DFT results

With PBEsol on HSE06 geometries, we obtain for interstitial H (charge +1; 0.4 Å into the amorphous SiO2 from the interface; nearest its centre are H at 0.0 Å, Si at 1.5 Å and O at 2.4 Å) in a stack of SiO2 on Si0.5Ge0.5(001) strained to Si (remark: atoms' shifts narrowly missed their lab check; one small model of the interface; the alloy is an ordered stand-in; includes a wider rearrangement of the stack) an initial-state Si 2p binding-energy shift caused by the defect (one atom 1.5 Å from the defect's centre) of 0.60 eV, an initial-state O 1s binding-energy shift caused by the defect (one atom 2.4 Å from the defect's centre) of 0.67 eV, an initial-state O 1s binding-energy shift caused by the defect (one atom 2.5 Å from the defect's centre) of 0.56 eV, an initial-state O 1s binding-energy shift caused by the defect (one atom 2.6 Å from the defect's centre) of 2.39 eV, an initial-state O 1s binding-energy shift caused by the defect (one atom 2.7 Å from the defect's centre) of 0.41 eV and an initial-state O 1s binding-energy shift caused by the defect (one atom 2.9 Å from the defect's centre) of 0.35 eV.